Simulation summary

When gaseous MoF4(SH) (name: tetrafluoro(sulfanyl)molybdenum) is calculated with ωB97M-V//ωB97X-D3(BJ) (remark: not checked against measurements), the adiabatic electron affinity is 3.03 eV.
We ran ωB97M-V//ωB97X-D3(BJ) on gaseous CH3CH2CHC(O)OH (remark: not checked against measurements) and found that its adiabatic electron affinity is 1.57 eV.
We ran CCSD(T)//ωB97X-D3(BJ) on gaseous Al(Me-amd) (name: (N,N'-dimethylacetamidinato)aluminium) (remark: not checked against measurements; the ion is at best metastable; a dipole-bound anion wouldn't show in this basis) and found that its adiabatic electron affinity is -0.31 eV.
When gaseous (CH3)3COC(O)CH2 is calculated with ωB97M-V//ωB97X-D3(BJ) (remark: not checked against measurements), the adiabatic electron affinity is 1.67 eV.
We ran B2GP-PLYP-D3(BJ)//ωB97X-D3(BJ) on gaseous Al(NCO) (name: (isocyanato)aluminium) (remark: not checked against measurements; more diffuse functions might bind the anion more) and found that its adiabatic electron affinity is 0.20 eV and its anion vertical detachment energy is 0.27 eV.
When gaseous SnMe3(CH2Ph) (name: (benzyl)trimethyltin) is calculated with ωB97M-V//ωB97X-D3(BJ) (remark: not checked against measurements; the ion is at best metastable), the adiabatic electron affinity is -0.45 eV and the anion vertical detachment energy is 0.80 eV.
We ran ωB97M-V//ωB97X-D3(BJ) on gaseous RuF(CO)3 (name: tricarbonylfluororuthenium) (remark: not checked against measurements; unsure, as CCSD(T) disagrees) and found that its adiabatic electron affinity is 2.41 eV.
We ran ωB97M-V//ωB97X-D3(BJ) on gaseous SiEt2Cl2 (name: dichlorodiethylsilane) (remark: the ion is at best metastable) and found that its adiabatic electron affinity is -0.13 eV.
We ran ωB97M-V//ωB97X-D3(BJ) on gaseous iPrCp (name: isopropylcyclopentadienyl radical) and found that its adiabatic electron affinity is 1.71 eV.
We ran r2SCAN-D4//ωB97X-D3(BJ) on gaseous BCl2Br (name: bromodichloroborane) (remark: not checked against measurements) and found that its adiabatic electron affinity is 0.80 eV and its anion vertical detachment energy is 1.93 eV.
We ran ωB97M-V//ωB97X-D3(BJ) on gaseous SiFCl2I (name: dichlorofluoroiodosilane) (remark: not checked against measurements) and found that its adiabatic electron affinity is 1.09 eV and its anion vertical detachment energy is 2.74 eV.
We ran ωB97M-V//ωB97X-D3(BJ) on gaseous PMe(NCO) (name: (isocyanato)(methyl)phosphorus) (remark: not checked against measurements) and found that its adiabatic electron affinity is 1.21 eV.
When gaseous CF3NF2 (name: pentafluoromethylamine) is calculated with r2SCAN-D4//ωB97X-D3(BJ) (remark: not checked against measurements), the adiabatic electron affinity (the anion is much stretched) is 1.92 eV and the anion vertical detachment energy (the anion is much stretched) is 4.11 eV.
When gaseous ReI5 (name: rhenium pentaiodide) is calculated with ωB97M-V//ωB97X-D3(BJ) (remark: not checked against measurements; far from the other functionals), the adiabatic electron affinity is 4.09 eV.
When gaseous AlMe2I (name: iododimethylaluminium) is calculated with r2SCAN-D4//ωB97X-D3(BJ) (remark: not checked against measurements), the adiabatic electron affinity is 0.71 eV and the anion vertical detachment energy is 1.59 eV.
We ran ωB97M-V//ωB97X-D3(BJ) on gaseous WCl4(SH) (name: tetrachloro(sulfanyl)tungsten) (remark: not checked against measurements) and found that its adiabatic electron affinity is 3.40 eV.